{"compound": "FeGe3S8F48", "space_group": "C2/m", "method": "r2SCAN+rVV10", "formation energy per atom [eV per atom]": -2.1}
{"compound": "Sc4C3", "space_group": "I-43d", "method": "PBEsol", "formation energy per atom [eV per atom]": -0.6}
{"compound": "Zr35Ti36NbAl36", "space_group": "R-3m", "method": "r2SCAN", "formation energy per atom [eV per atom]": -0.4}
{"compound": "Zr6GaTe2", "space_group": "P-62m", "method": "r2SCAN", "formation energy per atom [eV per atom]": -0.7}
{"compound": "Cu16Zn8Sn7CS32", "space_group": "Cm", "method": "r2SCANh", "formation energy per atom [eV per atom]": -0.5}
{"compound": "ZnBeO2", "space_group": "I-42d", "method": "r2SCANh", "formation energy per atom [eV per atom]": -2.3}
{"compound": "CsNa5Te3", "space_group": "Cmcm", "method": "r2SCAN+rVV10", "formation energy per atom [eV per atom]": -1.1}
{"compound": "Ce4Te3S4", "space_group": "C2", "method": "r2SCAN+rVV10", "formation energy per atom [eV per atom]": -2.0}
{"compound": "Zn3Al2Se6", "space_group": "C2", "method": "r2SCAN+rVV10", "formation energy per atom [eV per atom]": -0.9}
{"compound": "LaSnBi", "space_group": "Cmcm", "method": "r2SCAN", "formation energy per atom [eV per atom]": -0.8}
{"compound": "ZrCu", "space_group": "Cm", "method": "r2SCAN+rVV10", "formation energy per atom [eV per atom]": -0.1}
{"compound": "Nd3CuGe2", "space_group": "Pnma", "method": "r2SCAN", "formation energy per atom [eV per atom]": -0.8}
{"compound": "MnNi3Ga", "space_group": "Amm2", "method": "r2SCAN", "formation energy per atom [eV per atom]": -0.3}
{"compound": "NaMnGe", "space_group": "P4/nmm", "method": "r2SCAN", "formation energy per atom [eV per atom]": -0.2}
{"compound": "defect chalcopyrite CdGa2Te4", "method": "r2SCAN+rVV10", "formation energy per atom [eV per atom]": -0.4}
{"compound": "TaNb4C4", "space_group": "I4/m", "method": "PBEsol", "formation energy per atom [eV per atom]": -0.6}